* interface between Ni(111) and corundum-type In2O3(0001): r²SCAN+rVV10 with HSE06 band edges E_c − E_F at the interface -0.10 eV
* In/CdSe(0001) Schottky junction: r²SCAN with HSE06 band edges (remark: this method failed a lab check: a barrier's change between two contacts on one III–V crystal; this method failed a lab check: a barrier's change between two nitrides or other such compounds on Si or Ge) E_c − E_F at the interface -0.09 eV, E_F − E_v at the interface 1.50 eV
* Pd2Si(10-10) (P-62m)/YVO4(100) (I41/amd): r²SCAN+rVV10 with HSE06 band edges (remark: this method failed a lab check: a barrier's change between two metals on one substrate) E_c − E_F at the interface 0.33 eV, E_F − E_v at the interface 4.13 eV
* HfTe3(10-1) (P21/m)/HfGeTe4(010) (Cmc21): r²SCAN+rVV10 with HSE06 band edges (remark: this method failed a lab check: a barrier's change between two metals on one substrate) E_c − E_F at the interface 0.44 eV, E_F − E_v at the interface 0.21 eV
* interface between Ta(110) and polar orthorhombic hafnia-type HfO2(100): r²SCAN+rVV10 with HSE06 band edges E_c − E_F at the interface 1.75 eV
* Ti2AlN(0001) (P63/mmc)/SiO2(001) (P41212): r²SCAN+rVV10 with HSE06 band edges (remark: this method failed a lab check: a barrier's change between two metals on one substrate) E_c − E_F at the interface 2.61 eV, E_F − E_v at the interface 4.95 eV
* Sb/InAs(100) Schottky junction: r²SCAN with HSE06 band edges (remark: this method failed a lab check: a barrier's change between two contacts on one III–V crystal; this method failed a lab check: a barrier's change between two nitrides or other such compounds on Si or Ge) E_c − E_F at the interface -0.51 eV, E_F − E_v at the interface 0.76 eV
* FeCo2Ga/3C-SiC(110) Schottky junction: r²SCAN with HSE06 band edges (remark: this method failed its lab check) E_c − E_F at the interface 0.52 eV, E_F − E_v at the interface 1.70 eV